First-principles data

When the initial uptake of tetrakis(ethylmethylamido)hafnium with no inhibitor on Si(110), with one H on each top Si atom versus amorphous SiO2 with 4.1 OH per nm² (precursor at 10 Pa) is calculated with transition-state theory on rev-vdW-DF2//r2SCAN+rVV10 (no better than guessing on published processes) (remark: this method missed its lab check on sticking probabilities; first steps on ideal surfaces, not a film's selectivity; one patch of a glass that a learned potential made; the slab has a lower form; this approach missed its lab check on selectivity; uptake on H-terminated Si(110) may be too high; uptake on SiO2 may be too high), the decimal logarithm of the uptake-rate ratio H:Si(110) to SiO2 at 150 °C is -7.6, the decimal logarithm of the uptake-rate ratio H:Si(110) to SiO2 at 250 °C is -7.4 and the decimal logarithm of the uptake-rate ratio H:Si(110) to SiO2 at 350 °C is -7.3.